Relaxed structures from a DFT study of Mo((CH3)3CN)2 adsorbed on Mo/Si-terminated tetragonal MoSi2(110)

They can include metastable forms and reference structures, such as a clean host or a free molecule. Learned potentials proposed many of the starting structures, and made any amorphous part.

A slab (C8H18Mo37N2Si72), relaxed in rev-vdW-DF2 with the first 54 atoms held:
137
Lattice="13.6297 0 0 -6.8034 11.8102 0 0 0 25" pbc="T T F"
Si 3.422 0.648 6
Si 7.966 0.648 6
Si 12.509 0.648 6
Mo 1.138 1.968 6
Mo 5.681 1.968 6
Mo 10.224 1.968 6
Si -1.147 3.289 6
Si 3.396 3.289 6
Si 7.94 3.289 6
Si 1.154 4.585 6
Si 5.698 4.585 6
Si 10.241 4.585 6
Mo -1.13 5.905 6
Mo 3.413 5.905 6
Mo 7.956 5.905 6
Si -3.415 7.226 6
Si 1.129 7.226 6
Si 5.672 7.226 6
Si -1.113 8.521 6
Si 3.43 8.521 6
Si 7.973 8.521 6
Mo -3.398 9.842 6
Mo 1.145 9.842 6
Mo 5.689 9.842 6
Si -5.683 11.162 6
Si -1.139 11.162 6
Si 3.404 11.162 6
Mo 0 0 8.274
Mo 4.543 0 8.274
Mo 9.086 0 8.274
Si 2.259 1.321 8.274
Si 6.802 1.321 8.274
Si 11.345 1.321 8.274
Si 0.017 2.616 8.274
Si 4.56 2.616 8.274
Si 9.103 2.616 8.274
Mo -2.268 3.937 8.274
Mo 2.275 3.937 8.274
Mo 6.819 3.937 8.274
Si -0.009 5.257 8.274
Si 4.534 5.257 8.274
Si 9.077 5.257 8.274
Si -2.251 6.553 8.274
Si 2.292 6.553 8.274
Si 6.835 6.553 8.274
Mo -4.536 7.873 8.274
Mo 0.008 7.873 8.274
Mo 4.551 7.873 8.274
Si -2.277 9.194 8.274
Si 2.266 9.194 8.274
Si 6.809 9.194 8.274
Si -4.519 10.49 8.274
Si 0.024 10.49 8.274
Si 4.568 10.49 8.274
Mo 10.224 1.968 10.506
Mo -1.128 5.902 10.515
Mo 3.406 5.896 10.527
Mo 7.969 5.912 10.502
Mo 1.144 9.844 10.515
Mo 5.676 9.836 10.502
Mo -3.39 9.851 10.528
Si 3.424 0.649 10.62
Si 7.963 0.647 10.561
Si 12.495 0.639 10.551
Mo 1.147 1.982 10.56
Mo 5.672 1.955 10.56
Si -1.145 3.29 10.56
Si 3.394 3.288 10.617
Si 7.953 3.297 10.551
Si 1.159 4.586 10.583
Si 5.71 4.599 10.552
Si 10.245 4.587 10.563
Si -3.406 7.227 10.562
Si 1.131 7.227 10.567
Si 5.677 7.232 10.554
Si -1.116 8.52 10.568
Si 3.421 8.521 10.563
Si 7.968 8.516 10.554
Si -5.695 11.149 10.552
Si -1.144 11.16 10.581
Si 3.399 11.16 10.563
Mo 9.069 0.005 12.707
Mo -2.251 3.932 12.707
Mo 6.864 3.977 12.691
Mo -4.532 7.881 12.698
Mo 0.008 7.874 12.707
Mo 4.546 7.866 12.698
Mo 6.781 11.771 12.692
Si 2.117 1.196 12.846
Si 11.295 1.3 12.815
Si 6.894 1.379 12.822
Si -0.075 2.56 12.819
Si 9.153 2.637 12.815
Si 4.699 2.743 12.838
Si 0.002 5.29 12.807
Si 4.585 5.338 12.798
Si 9.084 5.287 12.817
Si -2.21 6.547 12.837
Si 2.313 6.551 12.835
Si 6.883 6.559 12.815
Si -2.298 9.195 12.838
Si 2.225 9.201 12.839
Si 6.761 9.188 12.815
Si -4.57 10.41 12.796
Si 0.012 10.458 12.804
Si 4.561 10.461 12.816
Mo 2.312 3.965 12.923
Mo -2.298 11.782 12.924
Mo 3.413 1.974 14.673
N 4.31 0.229 14.93
N 2.477 3.697 14.932
H 0.142 5.117 15.474
H 2.28 6.427 15.512
H -2.576 9.322 15.535
H -0.306 10.391 15.457
H 6.75 0.238 16.068
H 0.076 3.458 16.125
C 2.066 4.358 16.181
H 3.777 5.715 16.161
H -3.966 10.191 16.227
C -0.611 11.112 16.231
C -2.123 11.361 16.182
C 0.536 4.45 16.256
C 2.684 5.757 16.286
C -2.88 10.033 16.317
H 0.227 4.856 17.232
H -0.325 10.697 17.21
H 4.808 1.434 17.275
H 2.115 2.499 17.315
H 3.666 3.414 17.325
H 2.456 6.197 17.27
H -2.669 9.577 17.297
C 4.287 0.465 17.351
H 3.198 0.629 17.361
C 2.568 3.503 17.354
H 4.561 0.017 18.319
H 2.295 3.949 18.322

A slab (C8H18Mo37N2Si72), relaxed in rev-vdW-DF2 with the first 54 atoms held:
137
Lattice="13.6297 0 0 -6.8034 11.8102 0 0 0 25" pbc="T T F"
Si 3.422 0.648 6
Si 7.966 0.648 6
Si 12.509 0.648 6
Mo 1.138 1.968 6
Mo 5.681 1.968 6
Mo 10.224 1.968 6
Si -1.147 3.289 6
Si 3.396 3.289 6
Si 7.94 3.289 6
Si 1.154 4.585 6
Si 5.698 4.585 6
Si 10.241 4.585 6
Mo -1.13 5.905 6
Mo 3.413 5.905 6
Mo 7.956 5.905 6
Si -3.415 7.226 6
Si 1.129 7.226 6
Si 5.672 7.226 6
Si -1.113 8.521 6
Si 3.43 8.521 6
Si 7.973 8.521 6
Mo -3.398 9.842 6
Mo 1.145 9.842 6
Mo 5.689 9.842 6
Si -5.683 11.162 6
Si -1.139 11.162 6
Si 3.404 11.162 6
Mo 0 0 8.274
Mo 4.543 0 8.274
Mo 9.086 0 8.274
Si 2.259 1.321 8.274
Si 6.802 1.321 8.274
Si 11.345 1.321 8.274
Si 0.017 2.616 8.274
Si 4.56 2.616 8.274
Si 9.103 2.616 8.274
Mo -2.268 3.937 8.274
Mo 2.275 3.937 8.274
Mo 6.819 3.937 8.274
Si -0.009 5.257 8.274
Si 4.534 5.257 8.274
Si 9.077 5.257 8.274
Si -2.251 6.553 8.274
Si 2.292 6.553 8.274
Si 6.835 6.553 8.274
Mo -4.536 7.873 8.274
Mo 0.008 7.873 8.274
Mo 4.551 7.873 8.274
Si -2.277 9.194 8.274
Si 2.266 9.194 8.274
Si 6.809 9.194 8.274
Si -4.519 10.49 8.274
Si 0.024 10.49 8.274
Si 4.568 10.49 8.274
Mo 1.125 1.962 10.502
Mo 5.688 1.976 10.53
Mo 10.222 1.972 10.516
Si 1.14 4.577 10.55
Mo -1.13 5.905 10.506
Mo -3.385 9.847 10.502
Mo 1.147 9.839 10.515
Mo 5.681 9.834 10.527
Si 3.418 0.64 10.556
Si 7.963 0.646 10.566
Si 12.5 0.647 10.562
Si -1.151 3.286 10.564
Si 3.384 3.272 10.551
Si 7.934 3.287 10.585
Si 5.704 4.583 10.614
Si 10.239 4.584 10.561
Mo 3.421 5.919 10.558
Mo 7.947 5.892 10.56
Si -3.401 7.234 10.551
Si 1.131 7.227 10.561
Si 5.669 7.226 10.618
Si -1.107 8.524 10.563
Si 3.433 8.526 10.579
Si 7.986 8.535 10.551
Si -5.677 11.168 10.554
Si -1.131 11.162 10.565
Si 3.408 11.163 10.568
Mo 4.547 0.005 12.702
Mo 2.229 3.894 12.689
Mo 11.344 3.943 12.708
Mo -4.491 7.912 12.693
Mo 0.028 7.868 12.709
Mo 2.286 11.808 12.704
Mo 6.824 11.804 12.697
Si 2.209 1.313 12.815
Si 6.783 1.315 12.838
Si 11.305 1.328 12.837
Si 4.503 2.529 12.801
Si 0.01 2.585 12.819
Si 9.094 2.584 12.81
Si 4.395 5.129 12.814
Si -0.059 5.236 12.817
Si 9.173 5.313 12.822
Si 2.199 6.491 12.823
Si -2.199 6.576 12.816
Si 6.982 6.674 12.848
Si -2.269 9.221 12.816
Si 2.281 9.228 12.807
Si 6.862 9.275 12.788
Si -4.471 10.496 12.815
Si 0.069 10.483 12.841
Si 4.593 10.493 12.848
Mo 6.78 3.903 12.937
Mo 4.591 7.907 12.915
Mo 5.666 5.881 14.653
N 6.646 4.176 14.936
N 4.863 7.665 14.899
H 8.606 2.206 15.444
H 6.975 1.496 15.603
H 3.03 9.64 15.575
H 5.491 10.233 15.646
C 7.696 2.189 16.063
H 9.011 4.617 16.122
H 2.474 8.029 16.098
C 7.092 3.588 16.212
C 4.635 8.304 16.199
C 3.2 8.831 16.302
H 6.673 9.079 16.309
C 5.639 9.447 16.401
H 5.102 2.838 16.679
C 8.157 4.525 16.811
H 7.751 5.536 16.976
H 7.969 1.792 17.054
C 5.865 3.484 17.138
H 4.138 6.401 17.149
H 5.897 6.82 17.189
H 5.416 4.472 17.32
C 4.867 7.221 17.267
H 3.009 9.23 17.311
H 5.511 9.894 17.399
H 8.522 4.137 17.774
H 6.146 3.058 18.113
H 4.765 7.618 18.289

A slab (C8H18Mo37N2Si72), relaxed in rev-vdW-DF2 with the first 54 atoms held:
137
Lattice="13.6297 0 0 -6.8034 11.8102 0 0 0 25" pbc="T T F"
Si 3.422 0.648 6
Si 7.966 0.648 6
Si 12.509 0.648 6
Mo 1.138 1.968 6
Mo 5.681 1.968 6
Mo 10.224 1.968 6
Si -1.147 3.289 6
Si 3.396 3.289 6
Si 7.94 3.289 6
Si 1.154 4.585 6
Si 5.698 4.585 6
Si 10.241 4.585 6
Mo -1.13 5.905 6
Mo 3.413 5.905 6
Mo 7.956 5.905 6
Si -3.415 7.226 6
Si 1.129 7.226 6
Si 5.672 7.226 6
Si -1.113 8.521 6
Si 3.43 8.521 6
Si 7.973 8.521 6
Mo -3.398 9.842 6
Mo 1.145 9.842 6
Mo 5.689 9.842 6
Si -5.683 11.162 6
Si -1.139 11.162 6
Si 3.404 11.162 6
Mo 0 0 8.274
Mo 4.543 0 8.274
Mo 9.086 0 8.274
Si 2.259 1.321 8.274
Si 6.802 1.321 8.274
Si 11.345 1.321 8.274
Si 0.017 2.616 8.274
Si 4.56 2.616 8.274
Si 9.103 2.616 8.274
Mo -2.268 3.937 8.274
Mo 2.275 3.937 8.274
Mo 6.819 3.937 8.274
Si -0.009 5.257 8.274
Si 4.534 5.257 8.274
Si 9.077 5.257 8.274
Si -2.251 6.553 8.274
Si 2.292 6.553 8.274
Si 6.835 6.553 8.274
Mo -4.536 7.873 8.274
Mo 0.008 7.873 8.274
Mo 4.551 7.873 8.274
Si -2.277 9.194 8.274
Si 2.266 9.194 8.274
Si 6.809 9.194 8.274
Si -4.519 10.49 8.274
Si 0.024 10.49 8.274
Si 4.568 10.49 8.274
Mo 1.151 1.975 10.502
Mo 5.683 1.965 10.516
Mo 10.217 1.96 10.53
Mo -1.143 5.9 10.502
Mo 3.421 5.913 10.528
Mo 7.955 5.908 10.515
Mo -3.398 9.842 10.506
Si -5.668 11.171 10.55
Si 3.427 0.65 10.564
Si 7.971 0.65 10.585
Si 12.521 0.664 10.551
Si -1.143 3.296 10.556
Si 3.405 3.29 10.563
Si 7.942 3.291 10.566
Si 1.15 4.579 10.554
Si 5.693 4.584 10.568
Si 10.233 4.585 10.565
Si -3.42 7.223 10.563
Si 1.116 7.212 10.551
Si 5.669 7.222 10.579
Si -1.127 8.513 10.551
Si 3.433 8.522 10.618
Si 7.971 8.52 10.561
Mo 5.68 9.828 10.558
Mo 1.154 9.855 10.56
Si -1.137 11.163 10.561
Si 3.398 11.164 10.614
Mo 0.046 0.043 12.689
Mo 2.278 3.943 12.698
Mo 6.815 3.939 12.704
Mo 11.358 3.932 12.702
Mo -0.037 7.835 12.693
Mo 9.074 7.879 12.709
Mo -2.242 11.804 12.708
Si 2.266 1.351 12.819
Si 6.811 1.353 12.81
Si 11.402 1.408 12.801
Si 0.066 2.624 12.815
Si 4.6 2.609 12.838
Si 9.123 2.622 12.838
Si -0.057 5.251 12.815
Si 4.509 5.255 12.849
Si 9.033 5.264 12.841
Si -2.259 6.526 12.817
Si 2.24 6.472 12.79
Si 6.821 6.519 12.807
Si 2.121 9.073 12.846
Si -2.329 9.171 12.815
Si 6.904 9.256 12.823
Si -0.072 10.434 12.822
Si -4.468 10.511 12.817
Si 4.707 10.618 12.815
Mo 9.125 0.034 12.937
Mo 4.511 7.84 12.916
Mo 3.434 9.864 14.652
N 4.254 8.089 14.901
N 2.467 11.578 14.935
H 7.298 1.713 15.457
H 8.918 2.455 15.585
H 6.108 6.127 15.57
H 3.648 5.528 15.667
C 8.217 1.753 16.062
H 6.663 7.746 16.068
C 8.847 0.367 16.214
C 4.505 7.461 16.202
H 0.138 11.12 16.184
H 2.472 6.677 16.349
C 5.944 6.943 16.29
C 3.51 6.314 16.424
H 10.838 1.15 16.62
C 1.008 11.232 16.85
H 1.432 10.229 17.018
C 10.095 0.5 17.107
H 7.952 2.155 17.053
H 5.005 9.373 17.132
H 3.25 8.946 17.2
H 6.15 6.554 17.3
C 4.282 8.55 17.266
H 3.759 11.332 17.291
H 3.658 5.868 17.42
H 0.661 11.626 17.818
H 9.833 0.937 18.083
H 4.401 8.16 18.288

A slab (C8H18Mo37N2Si72), relaxed in rev-vdW-DF2 with the first 54 atoms held:
137
Lattice="13.6297 0 0 -6.8034 11.8102 0 0 0 25" pbc="T T F"
Si 3.422 0.648 6
Si 7.966 0.648 6
Si 12.509 0.648 6
Mo 1.138 1.968 6
Mo 5.681 1.968 6
Mo 10.224 1.968 6
Si -1.147 3.289 6
Si 3.396 3.289 6
Si 7.94 3.289 6
Si 1.154 4.585 6
Si 5.698 4.585 6
Si 10.241 4.585 6
Mo -1.13 5.905 6
Mo 3.413 5.905 6
Mo 7.956 5.905 6
Si -3.415 7.226 6
Si 1.129 7.226 6
Si 5.672 7.226 6
Si -1.113 8.521 6
Si 3.43 8.521 6
Si 7.973 8.521 6
Mo -3.398 9.842 6
Mo 1.145 9.842 6
Mo 5.689 9.842 6
Si -5.683 11.162 6
Si -1.139 11.162 6
Si 3.404 11.162 6
Mo 0 0 8.274
Mo 4.543 0 8.274
Mo 9.086 0 8.274
Si 2.259 1.321 8.274
Si 6.802 1.321 8.274
Si 11.345 1.321 8.274
Si 0.017 2.616 8.274
Si 4.56 2.616 8.274
Si 9.103 2.616 8.274
Mo -2.268 3.937 8.274
Mo 2.275 3.937 8.274
Mo 6.819 3.937 8.274
Si -0.009 5.257 8.274
Si 4.534 5.257 8.274
Si 9.077 5.257 8.274
Si -2.251 6.553 8.274
Si 2.292 6.553 8.274
Si 6.835 6.553 8.274
Mo -4.536 7.873 8.274
Mo 0.008 7.873 8.274
Mo 4.551 7.873 8.274
Si -2.277 9.194 8.274
Si 2.266 9.194 8.274
Si 6.809 9.194 8.274
Si -4.519 10.49 8.274
Si 0.024 10.49 8.274
Si 4.568 10.49 8.274
Si 12.496 0.616 10.542
Mo 1.143 1.972 10.548
Mo 5.684 1.97 10.503
Mo 10.222 1.977 10.523
Mo 3.422 5.912 10.517
Mo 7.966 5.907 10.516
Mo -3.403 9.845 10.514
Mo 5.687 9.823 10.504
Mo 1.14 9.857 10.504
Si 3.414 0.661 10.584
Si 7.957 0.654 10.558
Si -1.157 3.309 10.571
Si 3.394 3.302 10.561
Si 7.944 3.284 10.562
Si 1.152 4.595 10.612
Si 5.702 4.591 10.565
Si 10.241 4.583 10.585
Mo -1.134 5.891 10.565
Si -3.41 7.226 10.565
Si 1.135 7.244 10.566
Si 5.681 7.218 10.562
Si -1.115 8.538 10.557
Si 3.428 8.523 10.558
Si 7.977 8.52 10.565
Si 3.397 11.148 10.556
Si -5.676 11.16 10.568
Si -1.153 11.171 10.569
Mo 4.507 0.038 12.727
Si -0.144 2.39 12.668
Si 4.585 2.632 12.74
Mo 6.829 3.934 12.702
Mo -4.52 7.861 12.716
Mo 0.01 7.937 12.701
Mo 4.551 7.858 12.698
Mo 6.792 11.728 12.703
Mo 2.266 11.802 12.694
Si 11.26 1.193 12.784
Si 6.787 1.354 12.825
Si 9.126 2.598 12.846
Mo 2.309 3.968 12.777
Si 9.062 5.235 12.811
Si 4.54 5.261 12.844
Si 6.864 6.522 12.828
Si -2.231 6.643 12.822
Si 2.345 6.56 12.832
Si 2.246 9.217 12.81
Si 6.793 9.156 12.808
Si -2.291 9.253 12.82
Si 4.573 10.423 12.829
Si -4.522 10.467 12.83
Si 0.016 10.515 12.814
Mo 11.387 3.868 12.924
Si 0.102 5.456 12.94
Si 2.217 1.305 13.177
N 1.955 2.615 14.498
Mo 0.112 3.714 14.566
N -1.824 3.691 14.897
H 4.213 1.175 15.493
H 4.631 2.908 15.459
H 9.155 4.167 15.517
H 9.962 1.769 15.605
C 2.519 2.507 15.885
C 4.005 2.152 15.96
H 1.887 0.437 16.129
H 2.921 4.646 16.067
H 10.205 5.494 16.078
C 11.126 3.52 16.195
H 11.552 1.379 16.304
C 9.909 4.45 16.267
C 10.688 2.06 16.379
C 1.716 1.413 16.61
H 0.632 1.613 16.56
C 2.324 3.871 16.569
H 1.265 4.217 16.566
H 4.316 2.097 17.016
H -1.161 4.936 17.178
H -0.654 3.217 17.331
C -1.518 3.903 17.314
H 9.442 4.391 17.262
H 10.218 1.924 17.365
H 2.61 3.823 17.631
H 2.009 1.337 17.669
H -1.998 3.832 18.302
